Compound & Symmetry & Functional & Result \\
\hline
Hf2VSe4Te2 & P3m1 & PBEsol+DMFT & max. long-lived d moment (PM state) 1.434 μ_B; largest unscreened (instantaneous) d-shell local moment 2.230 μ_B; quasiparticle mass enhancement factor m*/mb 2.478 \\
Sn2Cd4SeTe5 & P3m1 & MACE-MPA-0 (machine-learned potential) & softest optical mode frequency at q = 0 (negative if unstable) 11.24 cm^-1 \\